Calculated properties

Within r2SCAN molecular dynamics, the recoil ejection of Ti from the surface of initially clean TiN(100) with 1.4/nm² of its N exchanged for O (Ti given 8.854 eV along the outward surface normal, 4 Ti-N and 1 Ti-O bonds to the rest of the surface, Δz = 0.20 Å below the highest atom, 0.71 nm² cell, 0 K, single run) is found to have a kinetic energy of Ti along the surface normal at t = 9.01 fs of 7.89 eV, a kinetic energy of Ti along the surface normal at t = 18.96 fs of 6.38 eV, a kinetic energy of Ti along the surface normal at t = 28.37 fs of 4.66 eV, a kinetic energy of Ti along the surface normal at t = 42.15 fs of 2.81 eV, a kinetic energy of Ti along the surface normal at t = 58.84 fs of 1.67 eV and a kinetic energy of Ti along the surface normal at t = 81.29 fs of 1.06 eV.